First-principles data

ordered Ga0.25Al0.75P in P-43m, palladium substitutional on gallium (Pd_Ga), ordered alloy; r2SCAN with HSE06 band edges; lower end of the stable charge-state range -2 e
EtOH adsorbed on bare tetragonal SrTiO3(001), TiO2-ended, molecular adsorbate, areal density 0.83 nm⁻²; RPBE-D3//r2SCAN+rVV10 (remark: the real surface's reconstruction is left out); Ead (negative values indicate attraction to the surface) -1.01 eV
N_O near the a-HfO2/a-InGaZn4O7 interface, site with 1 Ga, 1 In and 2 Zn neighbors in amorphous InGaZn4O7, 1.9 Å away from interface 2; r²SCAN (remark: one site in one model; a nearby site is lower; a lower state of another sort isn't counted; includes a wider rearrangement of the stack; not converged with the cell's size; the same calculation in HSE06 missed its lab check); effective Hubbard correlation energy U of the defect at charge +4 -0.21 eV; effective Hubbard correlation energy U of the defect at charge +3 1.22 eV
β-Si3N4(0001) (NH2: 6.0 nm⁻², NH: 6.0 nm⁻²), band of the antisymmetric N-C stretch of CH3 bonded to N (mixed with the rock of CH3 bonded to N; 2 modes per cell) at the reacting site after the step N-H* + HfCp(NMe2)3 → N-Hf(C5H5)(NMe2)2* + HNMe2, 1.5 nm² surface cell; r2SCAN+rVV10 (remark: such values missed their lab check in r2SCAN+rVV10; the product may have lower forms); lower end of the band's harmonic frequency range 1148 1/cm; harmonic wave number of the uppermost mode in the band 1163 1/cm; harmonic vibrational wavenumber for light polarised along the surface normal 1163 1/cm; band position (harmonic, electric vector parallel to the surface) 1155 1/cm
chlorine adatom on gold (111); r2SCAN+rVV10; nearest Au neighbor distance at the minimum-energy binding site 2.64 Å; height above the topmost atom of the clean surface at the most stable adsorption site 1.88 Å; Bader charge at the lowest-energy site -0.44 e; unsigned Hirshfeld spin moment of the adatom in its ground-state adsorption site 0.00 Bohr magnetons; energy of the hcp hollow relative to the fcc hollow 0.041 eV
gaseous GeH(OMe), name: hydrido(methoxo)germanium; binary-encounter-Bethe (BEB) theory on Hartree-Fock orbitals with an ωB97M-V threshold (remark: this method missed its lab check); maximum total electron-impact ionization cross section 8.16 Å²
α-In2Se3-type monolayer of GaInS3 (S-Ga-S-In-S from the bottom), relaxed from a polar start, tetrahedral metal below and octahedral metal above; r2SCAN+rVV10; in-plane lattice parameter a 3.748 Å
the reaction O2* → 2 O* on Rh(211) precovered with 1.7 (Cp) per nm², 1.78 nm² cell; rev-vdW-DF2 (remark: this method missed its lab check on clean surfaces' barriers; the search may have missed a lower arrangement of the layer; the clean surface's value is doubtful; the clean surface's cell may differ in width); ETS(covered) − ETS(clean), both relative to the gas phase -0.20 eV
ordered Ga0.875Al0.125As in F-43m, manganese substitutional on aluminum (Mn_Al), ordered alloy; r2SCAN with HSE06 band edges (remark: spin-orbit coupling matters here, and is left out; less sure for a partly filled d or f shell; this method missed its lab check); charge-state transition level (0/-) referenced to the VBM 0.28 eV; charge-state transition level (0/-) under the CBM 1.21 eV
slab model of the orthorhombic Pbcn HfO2 (101) surface (free-standing, 8 cation layers), indices for (a, b, c) = (4.9, 5.7, 5.2) Å, 3 H2O(ads) per 41 Å² on each side; PBEsol on r2SCAN+rVV10 geometries (remark: the same calculation in r2SCAN+rVV10 missed its lab check; the bare film is only metastable); energy of adsorption on the initially bare film, per H2O (negative when energetically favoured) -1.475 eV
adsorbed Zn 5-mer on O-modified Ru(0001) (2×2 adlayer, θ = 1/4, hcp threefold sites), lowest-energy non-flat-lying structure; r2SCAN+rVV10 (remark: the slab's magnetism may be an artefact); shortest intracluster Zn–Zn distance 2.40 Å; closest contact with a surface Ru atom 2.45 Å; Q_Bader of the cluster 1.04 e; Hirshfeld net spin population N↑ − N↓ of the cluster 0.0 Bohr magnetons; adhesion energy of the cluster to the support, without cluster relaxation energy (positive = attractive) 7.07 eV
otherwise saturated Cl/Si(001)-(2×1) surface, reaction Si3H8(g) → Si3H7* + H* (dissociative adsorption) at the two atoms of one dimer (bare Si and bare Si), cell area 2.36 nm²; transition-state theory on rev-vdW-DF2//r2SCAN+rVV10 (remark: r2SCAN+rVV10 missed its lab check on barriers); log10 of the gas-surface reaction rate per available site (s⁻¹) at a reactant partial pressure of 1 Torr and 400 °C 3.2; log10 of the gas-surface reaction rate per available site (s⁻¹) at a reactant partial pressure of 1 Torr and 600 °C 2.5; log10 of the gas-surface reaction rate per available site (s⁻¹) at a reactant partial pressure of 1 Torr and 800 °C 2.2; log10 of the gas-surface reaction rate per available site (s⁻¹) at a reactant partial pressure of 1 Torr and 1000 °C 2.0; log10 of the first-order rate constant in s⁻¹ for barrier crossing from the adsorbed state at 400 °C 10.2; log10 of the first-order rate constant in s⁻¹ for barrier crossing from the adsorbed state at 600 °C 10.6
scission of the Si-N bond of Si(NH2)F2-NHSiH3 (a Si3N4 model cluster) by H2F3⁻ in aqueous solution, 1 M etchant, 3 more waters treated explicitly, associative channel, distinct from the lowest-lying path found; LC-ωPBE-D3(BJ)/SMD//B3LYP-D4 (remark: this method missed its lab check; rough, as a constrained structure stands in for a saddle; ωB97M-V's Si-N barriers are far below those from measured etch rates); largest free energy barrier at 25 °C measured from the reactants or any preceding minimum 53.8 kJ/mol
diamond-cubic Ge, chromium on a lattice site (Cr_Ge), at the measured lattice, charge 0, spin 1, about Td symmetry, nucleus: Ge with 4 Ge at 2.45 Å, 7.97 Å from the atom with the most spin, mean of 12 alike; PBEsol on HSE06 geometries (remark: may be spin-contaminated; the isotropic part lacks core polarization); isotropic component of the germanium-73 hyperfine tensor 0.67 MHz; ⁷³Ge dipolar hyperfine constant T (A∥ = a_iso + 2T) 0.17 MHz
oxygen vacancy near the interface of (0001)-oriented GaN with Al2SiO5, 3.3 Å on the Al2SiO5 side of interface 1 (Ga-face GaN(0001)/a-Al2SiO5), 2 Al + 1 Si coordinated site; HSE06 (remark: one site in one model; one charge is only metastable; includes a wider rearrangement of the stack; not converged with the cell's size; a lower structure may be missing; this method missed its lab check); (+2/+1) charge transition level above the VBM of GaN 4.44 eV; EC − Et (+2/+1, GaN) -1.23 eV; ε(+2/+1) − E_VBM, a-Al2SiO5 5.28 eV; conduction band minimum of amorphous Al2SiO5 minus the (+2/+1) charge transition level 0.44 eV
α-Al2O3 in R-3c, interstitial Ru, charge +3, spin 1/2, about C1 symmetry, nucleus: O with 3 Al at 1.86 to 2.11 Å and 1 Ru at 1.93 Å, 1.93 Å from the atom with the most spin; HSE06; ¹⁷O A_iso -4.93 MHz; ¹⁷O anisotropic hfi parameter (A∥ − a)/2 -10.7 MHz; ¹⁷O quadrupole coupling constant -3.39 MHz; electric field gradient asymmetry parameter 0.78; atomic spin population (Voronoi partitioning) 0.058 electrons; s contribution to the site's PAW-sphere spin magnetisation 0.001 electrons